Simulation summary

DD-RSH-CAM with spin-orbit coupling run on MgCd2S3 (Cmc21, orthorhombic) finished: theoretical energy by which the lowest direct gap exceeds the band gap with the DD-RSH-CAM functional = 0.00 eV
Meep, on r2SCAN with the gap of HSE06 run on Sb2O(SO4)(TeO3) (P-1) finished: metalens zone efficiency at 365 nm = 62.3 %
the Boltzmann equation for a metal (on r2SCAN's electron-phonon coupling, with PBEsol's spin-orbit correction) run on TiWCu (P4/nmm, tetragonal) finished: electron MFP at 300 K (r²SCAN, incl. SOC correction if any) = 9.2 nm, intrinsic (phonon-limited) resistivity ρ at 300 K = 14.90 μΩ-cm, line resistivity at 8 nm linewidth and 300 K (square cross-section, r2SCAN with any spin-orbit coupling correction) = 25.0 μΩ-cm, Drude momentum relaxation time of electrons at 300 K in r2SCAN, with any spin-orbit coupling correction included = 18.0 fs, ρ_max/ρ_min over directions (r2SCAN, SOC-corrected where applicable) = 2.07, ρph(300 K) along the best-conducting direction (r2SCAN, SOC-corrected where applicable) = 12.33 μΩ-cm
AMSET without the carriers' screening of phonons (r2SCAN's bands fitted to HSE06's, with spin-orbit coupling) run on cadmium germanium diphosphide chalcopyrite finished: μp at 900 K from AMSET = 41 cm2/V·s, (S²σ)_max for hole doping (AMSET, T = 900 K) = 40.0 μW/(cm K²), AMSET thermopower at 900 K for 10¹⁹ cm⁻³ hole doping = 448 uV/K, peak p-type ZT at 900 K with an assumed lattice thermal conductivity = 1.46, μh (AMSET, 900 K, second-best axis) = 38 cm2/V·s, hole POP scattering rate at 900 K (undoped crystal) = 69.5 per ps